r2SCAN+D3(BJ) run on YSc₂InN₄ (P2/m), under +3% shear between [100] and [010] finished: ΔE vs. the undeformed cell = 4.815 meV/atom, stress in shear = 4.154 GPa
PET-OMat-S (machine-learned potential) run on Fe₄CoPdNi₂ (Amm2), +4.5% biaxial strain parallel to (001) finished: ΔE vs. the undeformed cell = 32.83 meV/atom, average in-plane stress (σxx + σyy)/2 (tensile > 0) = 9.328 GPa
PBE run on SrZrGaSb (Amm2), +2% strain applied along the [100] axis (remark: doubtful) finished: ΔE vs. the undeformed cell = 1.247 meV/atom, uniaxial normal stress (compression negative) = -0.557 GPa
PBEsol run on Ba₂ZrTiO₆ (P4/mmm), +3% biaxial strain parallel to (001) (remark: doubtful) finished: ΔE vs. the undeformed cell = 24.17 meV/atom